| Formula | Case | Method | Shortest Ta-Mo distance from the solute [Å] | Bader charge of the Ta solute [e] | Voronoi volume of the Ta solute [Å³] |
|---|---|---|---|---|---|
| Mo (bcc) sigma-5 (310)[001] symmetric tilt boundary containing Ta | solute at its minimum-energy site, area per solute 0.78 nm² | r2SCAN | 2.67 | 0.62 | 17.8 |